CaLaAlO4 (space group Cmcm) by DFT-HSE06 => magnetic moment 0.00 μB/atom
Ge4TaZr4 (space group P4_1) by DFT-r2SCAN => bulk modulus 145 GPa